First-principles data

| compound | system | functional | remark | result |
|---|---|---|---|---|
| Si(100)-(2×1), with one Cl on each dimer atom | etch step (*Si)2(*SiCl)Si• + CH3F(g) → (*Si)2(*SiCl)SiF + CH3(g) (the dangling bond taking F from CH3F), 1.18 nm² cell | transition-state theory on rev-vdW-DF2//r2SCAN+rVV10 | r2SCAN+rVV10 missed its lab check on barriers; semilocal DFT tends to lower or remove radicals' barriers | log10 of the rate of crossing the barrier in s⁻¹ (from the gas at 1 Torr, per free site, 25 °C) -0.2; log10 of the rate of crossing the barrier in s⁻¹ (from the gas at 1 Torr, per free site, 250 °C) 1.4; log10 of the rate of crossing the barrier in s⁻¹ (from the gas at 1 Torr, per free site, 600 °C) 2.5; log10 of the rate constant of crossing the barrier in s⁻¹ (from the adsorbed state, 25 °C) 5.8; log10 of the rate constant of crossing the barrier in s⁻¹ (from the adsorbed state, 250 °C) 8.5 |
| monolayer h-BN | etch step F2(g) → F (near the surface, with no covalent bond to it) + F (on 1 B) (F2 breaking its F-F bond), 1.35 nm² cell | transition-state theory on RPBE//r2SCAN+rVV10 | not checked against measurements; a spin crossing wasn't calculated | log10 of the rate of crossing the barrier in s⁻¹ (from the gas at 1 Torr, per free site, 25 °C) 1.0; log10 of the rate of crossing the barrier in s⁻¹ (from the gas at 1 Torr, per free site, 250 °C) 2.0; log10 of the rate of crossing the barrier in s⁻¹ (from the gas at 1 Torr, per free site, 600 °C) 2.7; log10 of the rate constant of crossing the barrier in s⁻¹ (from the adsorbed state, 25 °C) 8.8 |
| α-cristobalite SiO2(101) with 4.9 Si-H per nm² | etch step (*O)3SiH + HCl(g) → (*O)3SiCl + H2(g) (HCl replacing H), 1.63 nm² cell | transition-state theory on HSE06-D3(BJ)//r2SCAN+rVV10 with a CCSD(T) cluster correction | r2SCAN+rVV10 missed its lab check on barriers | log10 of the rate of crossing the barrier in s⁻¹ (from the gas at 1 Torr, per free site, 25 °C) -27.9; log10 of the rate of crossing the barrier in s⁻¹ (from the gas at 1 Torr, per free site, 250 °C) -14.8; log10 of the rate of crossing the barrier in s⁻¹ (from the gas at 1 Torr, per free site, 600 °C) -7.7; log10 of the rate constant of crossing the barrier in s⁻¹ (from the adsorbed state, 25 °C) -21.8; log10 of the rate constant of crossing the barrier in s⁻¹ (from the adsorbed state, 250 °C) -7.4 |
| Si0.5Ge0.5(100)(2×1) with one F per dimer atom | etch step (*Ge)2SiF2 + HF(g) → (*Ge)SiF3 + *GeH (HF breaking the Si-Ge back bond; once the site has reacted with 1 F2), at a site where one Si atom starts bonded to F at 1.58, F at 1.59, Ge at 2.37, Ge at 2.37 Å, 1.22 nm² cell | transition-state theory on r2SCAN+rVV10 | this method missed its lab check on barriers; one random arrangement of the alloy | log10 of the rate of crossing the barrier in s⁻¹ (from the gas at 1 Torr, per free site, 25 °C) -10.6; log10 of the rate of crossing the barrier in s⁻¹ (from the gas at 1 Torr, per free site, 250 °C) -5.1; log10 of the rate of crossing the barrier in s⁻¹ (from the gas at 1 Torr, per free site, 600 °C) -2.0; log10 of the rate constant of crossing the barrier in s⁻¹ (from the adsorbed state, 25 °C) -9.1; log10 of the rate constant of crossing the barrier in s⁻¹ (from the adsorbed state, 250 °C) 0.0; log10 of the rate constant of crossing the barrier in s⁻¹ (from the adsorbed state, 600 °C) 4.8 |
| hydroxyl-terminated β-Ga2O3(010), 5.8 terminal OH and 5.8 bridging OH per nm² | reaction O-H* + MoO2Cl2 → O-MoO2Cl* + HCl (first ligand exchange), 1.37 nm² cell | transition-state theory on rev-vdW-DF2//r2SCAN+rVV10 | r2SCAN+rVV10 missed its lab check on barriers; a higher saddle may lie on the way | log10 of the rate of crossing the barrier in s⁻¹ (from the gas at 1 Torr, per free site, 300 °C) 4.2; log10 of the rate of crossing the barrier in s⁻¹ (from the gas at 1 Torr, per free site, 400 °C) 3.6; log10 of the rate constant of crossing the barrier in s⁻¹ (from the adsorbed state, 100 °C) 2.6; log10 of the rate constant of crossing the barrier in s⁻¹ (from the adsorbed state, 200 °C) 4.7; log10 of the rate constant of crossing the barrier in s⁻¹ (from the adsorbed state, 300 °C) 6.1; log10 of the rate constant of crossing the barrier in s⁻¹ (from the adsorbed state, 400 °C) 7.0 |
| 4H-polytype SiC, (0001) surface with bilayer steps, remaining dangling bonds terminated by H | reaction SiCl4(g) → SiCl3* + Cl* (dissociative adsorption) at two neighbouring atoms of a step's edge (bare C and bare C), 2.62 nm² cell | transition-state theory on r2SCAN+rVV10 | this method missed its lab check on barriers; a spin crossing wasn't calculated | log10 of the rate of crossing the barrier in s⁻¹ (from the gas at 1 Torr, per free site, 1100 °C) -4.0; log10 of the rate of crossing the barrier in s⁻¹ (from the gas at 1 Torr, per free site, 1350 °C) -3.1; log10 of the rate of crossing the barrier in s⁻¹ (from the gas at 1 Torr, per free site, 1600 °C) -2.5 |
| β-Si3N4(0001) with 6.0 × 10¹⁴ NH2/cm² and 6.0 × 10¹⁴ NH/cm² | etch step (*N)2(*NH)SiF + H2O(g) → (*N)2SiF(OH)···*NH2 (H2O adding across the Si-N back bond (to *NH); biaxially strained by +4%), 1.62 nm² cell | transition-state theory on HSE06-D3(BJ)//r2SCAN+rVV10 with a CCSD(T) cluster correction | r2SCAN+rVV10 missed its lab check on barriers | log10 of the rate of crossing the barrier in s⁻¹ (from the gas at 1 Torr, per free site, 25 °C) -20.2; log10 of the rate of crossing the barrier in s⁻¹ (from the gas at 1 Torr, per free site, 250 °C) -10.9; log10 of the rate of crossing the barrier in s⁻¹ (from the gas at 1 Torr, per free site, 600 °C) -5.8; log10 of the rate constant of crossing the barrier in s⁻¹ (from the adsorbed state, 25 °C) -16.6; log10 of the rate constant of crossing the barrier in s⁻¹ (from the adsorbed state, 250 °C) -5.0; log10 of the rate constant of crossing the barrier in s⁻¹ (from the adsorbed state, 600 °C) 1.1 |
| H-covered 2×2 GaN(0001) with adsorbed N adatoms | reaction CH3(g) + H* → CH4(g) (abstraction by a radical) at a surface N adatom, 1.05 nm² cell | transition-state theory on RPBE//r2SCAN+rVV10 | r2SCAN+rVV10 missed its lab check on barriers; a higher saddle may lie on the way; the barrier may be largely the molecule's release from another site | log10 of the rate of crossing the barrier in s⁻¹ (from the gas at 1 Torr, per free site, 700 °C) 1.9; log10 of the rate of crossing the barrier in s⁻¹ (from the gas at 1 Torr, per free site, 900 °C) 2.3; log10 of the rate of crossing the barrier in s⁻¹ (from the gas at 1 Torr, per free site, 1100 °C) 2.7 |